crystal & symmetry & functional & density of states N(E) averaged over approximately EF ± 0.2 eV [states/eV per atom] \\
\hline
PbSi₂C₂Sn & #156 & r2SCAN meta-GGA & 0.261 \\